Calculated properties

monoclinic BaPt2GeBi (P21/m, No. 11), (100) facet, 14.3 Å thin film by r2SCAN+SOC => work function 3.58 eV
Mn2Ge, (10-10)-oriented film, approx. thickness 14 Å, Ti instead of the outermost Mn by BEEF-vdW => density of states within about 0.2 eV of the Fermi level 0.932 states/eV per atom, spin polarisation near the Fermi level -19.61 %, largest spin moment on one atom 2.506 μB
Ti3TaCu2 (P4/mmm) by DFT (r2SCAN) (remark: doubtful: this method may have relaxed the cell to another structure than the given one) => elastic constant C33 158.5 GPa, elastic constant C44 70.21 GPa
orthorhombic YCu3Al2 (Cmmm, No. 65), Lu substitutional on Y, on 1 of 6 sublattice sites by DFT (r2SCAN) => density of states within about 0.4 eV of the Fermi level 0.370 states/eV per atom
monoclinic Sc6GeS5 (C2/m, No. 12), Se substitutional on S (site 3 of 3), on 1 of 20 sublattice sites by hybrid DFT (HSE06) => density of states within about 0.4 eV of the Fermi level 0.362 states/eV per atom
rhombohedral Ga5Al2Sb7 (R3m, No. 160), neutral Ga vacancy (site 4 of 5), pure-element reservoirs, 42-atom supercell by DFT (r2SCAN) (remark: doubtful) => formation energy 2.51 eV
triclinic In5GaAl3As9 (P1, No. 1), distant dopant pair by DFT (r2SCAN) => interaction energy of the pair (negative for attraction) -0.024 eV
Zr3AuC (Cmcm), (110) surface, 9.7 Å film by DFT (PBEsol) => calculated band gap 0.00 eV
stannite Cu2HgSnSe4, Si substitutional on Sn, on 1 of 5 sublattice sites by DFT (r2SCAN) => lattice constant a 5.841 Å, lattice constant c 11.37 Å, mean distance from the doped site to its 4 nearest neighbours 2.326 Å, change in volume per atom -1.766 %
Ta5Mo2, (0001)-oriented film, approximately 13 Å thick, {111} in cubic notation, with tungsten replacing the outermost tantalum by MS0 => work function 4.13 eV
LaRuIn4, (001)-oriented film, ca. 15 Å thick, in the ordered crystal's own setting, outermost In sites occupied by Ga by DFT (r2SCAN) => calculated band gap 0.00 eV
Sc12TiIn3 (P4/mmm), Al substituting for In (site 1 of 2), 1 in 6 by DFT (r2SCAN) => substitution energy 0.26 eV
orthorhombic Ta4Nb5W (Amm2, No. 38) by DFT (r2SCAN) => volume 17.8 Å³/atom
orthorhombic Ca2MgCu4Ga3 (C222, No. 21) by r2SCAN+SOC => density of states within about 0.4 eV of the Fermi level 0.442 states/eV per atom
TiRhCu (I4mm), (110) surface, 11.1 Å film by vdW-DF3-opt2 => density of states within about 0.2 eV of the Fermi level 0.771 states/eV per atom
ScAuO3 (Cmmm), neutral Au interstitial, 30-atom cell, from the pure elements by MACE-MPA-0 (machine-learned potential) => formation energy 2.60 eV